First-principles data

With r2SCAN+U, we obtain for triclinic La11V4O26 (P-1, no. 2) a Js of 0.018 T and a spin polarization at the Fermi level of 100 %.
Calculations on tetragonal Fe4Pd5 (I4/mmm, no. 139) with r²SCAN yield a Js of 1.34 T and a spin polarization at the Fermi level of -72 %.
With r²SCAN, we obtain for cubic Mn2AuSe4 (Fd-3m, no. 227) a Js of 0.53 T and a spin polarization at the Fermi level of 93 %.
With r²SCAN, we obtain for triclinic CaNbF6 (P-1, no. 2) a Js of 0.077 T.
Calculations on orthorhombic TlCaCrF6 (Imma, no. 74) with r2SCAN+U yield a Js of 0.25 T.
With r²SCAN, we obtain for Cu2(SeO3)2·H2O (P21/c) a Js of 0.076 T.
Calculations on rhombohedral Na3Sc3VO8 (R-3m, no. 166) with r2SCAN+U yield a Js of 0.064 T.
Calculations on TaCrGe (P-62m) with r²SCAN yield a Js of 0.59 T and a spin polarization at the Fermi level of 54 %.
With r²SCAN, we obtain for tetragonal TiMnFe2 (P4/mmm, no. 123) a Js of 1.47 T and a spin polarization at the Fermi level of -78 %.
With r2SCAN+U, we obtain for Ca2MgNpO6 (P21/c) a Js of 0.092 T.
With r²SCAN, we obtain for monoclinic Na3PaPu2S6 (C2/m, no. 12) a Js of 0.49 T and a spin polarization at the Fermi level of 100 %.
Calculations on orthorhombic Y4MgS2 (Cmcm, no. 63) with r2SCAN+rVV10 yield a Js of 0.033 T and a spin polarization at the Fermi level of 1 %.